Simulation summary

Compound; Symmetry; System; Functional; Remark; Result
Hf; P63/mmc, #194; under uniaxial tension along [2-1-10], all other stress components relaxed; r2SCAN; not checked against measurements; engineering strain corresponding to the ideal tensile strength 6.9 %
the aqueous oxidation of the Si-Ge bond of Si(GeH3)(OH)2-GeH3 (a cluster model of SiGe) by HO2⁻; -; 2 further explicit waters, etchant at 1 mol/L, multistep oxidation; LC-ωPBE-D3(BJ)/SMD//B3LYP-D4; this method missed its lab check; "Gibbs energy change ΔG for forming the prereaction complex from the separated reactants at 25 °C 0.3 kJ/mol; Gibbs free energy change for forming the intermediate adduct from the separated reactants at 25 °C 11.3 kJ/mol; G_rel of TS2 (Ge–O formation, Si–Ge and O–O scission, H-transfer, 25 °C, zero at isolated reactants) 40.8 kJ/mol; G_rel of the product complex (25 °C, reference: infinitely separated reactants) -463.7 kJ/mol"
Ta(N(CH3)2)5 + CH3 → Ta(CH3NCH2)(N(CH3)2)4 + CH4 in the gas phase; -; -; ωB97X-D3(BJ); -; "ΔS‡ (298 K, 1 bar, doublet path, vs. separated reactants) -134.7 J/(mol K); zero-point energy correction to the activation enthalpy from separated reactants (doublet pathway) -2.0 kJ/mol"
otherwise clean Si(001)-2×1; -; "reaction SnH2* → Sn* + H2(g) (elimination from an adsorbed fragment; the group's H leaves with one of its own H atoms) bridging the two atoms of one dimer (Si and Si), 2.36 nm² cell"; r2SCAN+rVV10; -; change in zero-point energy on reaction to the separated products -0.08 eV
rupture of the Si-O bond of Si(OH)2-O in cyclic Si(OH)2O(SiH2O)4 by HF2⁻ in water, Si(OH)2O(SiH2O)4 serving as a cluster model of SiO2; -; associative pathway, 3 additional explicit waters, etchant concentration 1 mol/L; r2SCAN-D4/SMD//B3LYP-D4; "this method missed its lab check; the change with temperature is unreliable; rough, as its top isn't a saddle"; decadic logarithm of the Eyring–Polanyi rate per bond in s⁻¹ at 80 °C with etchant at 1 mol dm⁻³ 6.2
GaN; P63mc, #186; F substituting for N at an a-type threading edge dislocation (TED), Burgers vector 1/3⟨11-20⟩, line along [0001], glide plane (1-100), core structure: 5/7 ring, one defect per 10.4 Å of line; r2SCAN; this method missed its lab check in Si; "binding energy of the defect to the dislocation, positive for attraction, Fermi level 51% of the way from VBM to CBM, charge state 0 at the core vs +2 in the bulk 2.84 eV; binding energy to the dislocation in charge state +1 (positive = attractive) 3.82 eV; binding energy to the dislocation in charge state 0 (positive = attractive) 4.62 eV"
HfZrO4; Pc; C on O's site, on the O site with 1 Hf + 2 Zr neighbours at a mean 2.11 Å, net spin 0 μB at charge 0 and 1 μB at charge -1, in a metastable form at charge -1; HSE06 + one-dimensional multiphonon theory; "one charge is never the lowest (negative U); a lower electronic state was found; one vibration describes it poorly; from an extrapolated curve; other routes probably dominate; such values missed their lab check badly, and real capture can be far faster"; "direct nonradiative multiphonon electron capture cross section at T = 300 K, initial charge state 0 8.8e-18 cm²; direct nonradiative multiphonon electron capture cross section at T = 150 K, initial charge state 0 6.2e-18 cm²; direct nonradiative multiphonon electron capture cross section at T = 450 K, initial charge state 0 1.2e-17 cm²; nonradiative electron capture coefficient at 300 K, direct multiphonon emission, for a center initially in charge state 0 7.6e-11 cm³/s; activation energy of the electron capture cross-section near 300 K, charge state 0 0.02 eV"
zinc-blende InP; F-43m; Sn on In's site next to a vacancy of P, charge +1, spin 1/2, about Cs symmetry, nucleus: P with 3 In at 2.56 to 2.57 Å and 1 Sn at 2.61 Å, 4.91 Å from the atom with the most spin, mean of 2 alike; PBEsol on HSE06 geometries; this charge is never the stable one; Voronoi spin population of the atom 0.049 electrons
BP; F-43m, #216; under (111)[1-10] shear, all other stress components relaxed; RPBE; -; "true shear stress at a shear strain of 1.4% 2.03 GPa; true shear stress at a shear strain of 3.5% 5.05 GPa; true shear stress at a shear strain of 7% 9.95 GPa; true shear stress at a shear strain of 10.5% 14.6 GPa; true shear stress at a shear strain of 14% 18.5 GPa; true shear stress at a shear strain of 17.5% 21.5 GPa"
W(110)/w-AlN(0001)/W(110) capacitor in short circuit; -; 8 cation planes thick, bcc W strained to fit the film, abrupt single-domain model, polarized from bottom to top, with one N vacancy in the layer of cation plane 5 from the bottom, one per 42 Å², neutral cell, planes counted from the interface that the polarization points away from; r2SCAN+rVV10; not checked against measurements; "shift of the local bands in cation layer 7 caused by the defect, measured from the Fermi energy -0.70 eV; shift of the local bands in cation layer 8 caused by the defect, measured from the Fermi energy -0.19 eV"
CuZn; Pm-3m, #221; under (110)[1-11] shear, all other stress components relaxed; RPBE; so low a stress is rough, and there may be a later peak; "true shear stress at a shear strain of 1.4% 0.13 GPa; true shear stress at a shear strain of 2.4% 0.27 GPa; true shear stress at a shear strain of 3% 0.34 GPa; true shear stress at a shear strain of 3.5% 0.40 GPa; true shear stress at a shear strain of 4.4% 0.41 GPa; true shear stress at a shear strain of 4.8% 0.39 GPa"
m-HfO2; -; complex formed by a substitutional carbon impurity at the oxygen site and a substitutional tantalum impurity at the hafnium site, charge -2, spin 1/2, on the O site with 4 Hf at a mean 2.20 Å, about C1 symmetry, nucleus: O with 3 Hf at 2.13 to 2.24 Å and 1 Ta at 2.20 Å, 2.2 Å from the atom with the most spin; HSE06; -; "smallest-magnitude principal value of the ¹⁷O hyperfine tensor 3.36 MHz; oxygen-17 hyperfine interaction tensor eigenvalue with the middle absolute value 6.09 MHz; largest-magnitude principal value of the ¹⁷O hyperfine tensor -9.94 MHz; core spin-polarisation contribution to A_iso(¹⁷O) 1.99 MHz"
sinoite (Si2N2O); -; substitutional vanadium impurity at the silicon site, charge -1, spin 1, about C1 symmetry, nucleus: N with 2 Si at 1.67 Å and 1 V at 1.95 Å, 1.95 Å from the atom with the most spin; HSE06; -; "smallest-magnitude principal value of the ¹⁴N hyperfine tensor -3.96 MHz; ¹⁴N A-tensor eigenvalue of intermediate magnitude -4.41 MHz; A(¹⁴N) principal value (largest in magnitude) -4.79 MHz; core-polarization contribution to the ¹⁴N isotropic hyperfine coupling constant -0.05 MHz"
initially bare tetragonal SrTiO3(001), TiO2-ended, after adsorbing 7.4 HF per nm²; -; removal of one surface atom as H2O(g), 1.21 nm² cell; r2SCAN+rVV10; "not checked against measurements; a rebuilt layer, which a real surface needn't reach; an upper bound"; removal energy of the most easily removed site found, with surface species providing any ligands 0.87 eV
gas-phase protolysis of the iridium amidinate Ir(Me-amd)(CO)2 by CH3OH to give Ir(CH3O)(CO)2 + HMe-amd; -; HMe-amd: N,N'-dimethylacetamidine, Me-amd: N,N'-dimethylacetamidinate; PW6B95-D3(BJ)//ωB97X-D3(BJ); the same calculation in ωB97M-V missed its lab check on transition metals' reaction enthalpies; heat of reaction ΔH at 298 K 123.6 kJ/mol
van der Waals bilayer of monolayer GaSe-type AlSe on polar monolayer α-In2Se3-type Ga2Se3; -; supercell of 1×1 on 1×1, strained polar layer, polarization toward the GaSe-type AlSe that contacts its fourfold-coordinated face; HSE06 on r2SCAN+rVV10 geometries; not checked against measurements; theoretical E_gap 1.45 eV
GaAl3P4; P-43m; Ta on Al's site, an ordered alloy; DD-RSH-CAM; -; "shortest Ta–P bond length, q = +2 2.40 angstrom; distance of the Ta atom from the lattice site, charge +2 0.01 angstrom; shortest Ta–P bond length, q = 0 2.44 angstrom; distance of the Ta atom from the lattice site, charge 0 0.01 angstrom"
the aqueous cleavage of the Ge-Si bond of Ge(OH)F2-SiH3 (a cluster model of SiGe) by HF; -; 3 further explicit waters, etchant at 1 mol/L, associative path; PBE0-D3(BJ)/SMD//B3LYP-D4; "this method missed its lab check; the change with temperature is unreliable; ωB97M-V's barriers for Ge and SiGe are far above those from measured etch rates"; decadic logarithm of the Eyring–Polanyi rate per bond in s⁻¹ at 80 °C with etchant at 1 mol dm⁻³ -16.5
Cu; Fm-3m, #225; helium interstitial at the 60-degree dislocation with a 1/2⟨110⟩ Burgers vector, b = 1/2⟨110⟩, line direction ⟨110⟩, slip plane (111), defect spacing of 7.6 Å along the line; PBEsol; the same calculation in r2SCAN missed its lab check; E_b to the dislocation, positive if attractive 0.90 eV
Al(CH3CH(CH2)CH3)2Cl → Al(CH3CH(CH2)CH3)Cl + CH3CH(CH2)CH3 (all species adsorbed, RuAl(110), Al/Ru termination); -; -; harmonic transition-state theory on rev-vdW-DF2; this method missed its lab check on barriers; "base-10 logarithm of the forward reaction rate constant in s⁻¹ at 200 °C 10.8; base-10 logarithm of the forward reaction rate constant in s⁻¹ at 300 °C 11.2; base-10 logarithm of the forward reaction rate constant in s⁻¹ at 400 °C 11.5; common logarithm of the rate constant of the back reaction in s⁻¹ per site, at 300 °C and unit coverages 8.0; log10 of the reaction probability per gas-surface collision at 300 °C 0.0"
hydroxylated (101) face of α-cristobalite SiO2 with 4.9 OH nm⁻² present as single silanols; -; band of the torsion of OH bonded to Si (one mode per cell) at the reacting site before the step O-HfBr3* + NH3 → O-HfBr2(NH2)* + HBr (earlier: HfBr4 binds at O-H and loses Br as HBr), lateral cell size 1.6 nm²; PBEsol; such values missed their lab check in r2SCAN+rVV10; harmonic vibrational wavenumber ν̃ 512 1/cm
gallium zinc oxide (amorphous, 5 Ga per 1 Zn); -; Zn atom (bonded to 4 O at 1.97 to 2.06 Å), quenched structure 3, no defects; r2SCAN with semicore states; "such values missed their lab check; a learned potential made the glass"; zinc-67 quadrupolar coupling C_Q -18.9 MHz
gaseous MgCp(NEt2); -; name: (cyclopentadienyl)(diethylamido)magnesium; binary-encounter-Bethe (BEB) theory on G0W0 levels//ωB97X-D3(BJ); not checked against measurements; "total ionization cross section at an incident electron energy of 8 eV 0.171 Å²; total ionization cross section at an incident electron energy of 10 eV 1.08 Å²; total ionization cross section at an incident electron energy of 12 eV 2.46 Å²; total ionization cross section at an incident electron energy of 15 eV 5.66 Å²; total ionization cross section at an incident electron energy of 20 eV 12.1 Å²; total ionization cross section at an incident electron energy of 30 eV 21.4 Å²"
Cu adatom on Nb(100); -; -; r2SCAN+rVV10; this method missed its lab check on barriers; "lowest hopping diffusion barrier 0.725 eV; energy barrier for the exchange mechanism with a surface atom 1.012 eV"